Computed values

- In2BiSe (space group R-3m): GGA-PBEsol density ρ 7.933 g cm⁻³, avg. NN distance r_NN 2.970 Å
- FeCSi (space group C2/m): MACE-MPA-0 (machine-learned potential) (remark: not the ground state; doubtful: it relaxed to a cell whose proportions differ from the given one's by over 8%) V/N 9.3 Å³ per atom